Calculated properties

Q: What does r²SCAN give for AgFe2Ge in P-3, no. 147 (remark: the magnetic order is undecided)?
A: The magnetic moment is 1.23 μB/atom.

Task: estimate the r²SCAN result for CoO3Y in Cc, no. 9 (remark: the magnetic order is undecided).
Answer: magnetic moment 0.00 μB/atom

Q: What does r²SCAN+rVV10 give for Mn2S4V in P-1, no. 2?
A: The magnetic moment is 0.00 μB/atom.

Task: estimate the r²SCAN+rVV10 result for Cu2S4Zn3 in C2, no. 5.
Answer: magnetic moment 0.00 μB/atom